DFT results

Calculations on Ca2SiSe4 in P2_1/m (at the lattice parameters of Ca2SiS4) with revTPSS yield a calculated band gap of 1.53 eV.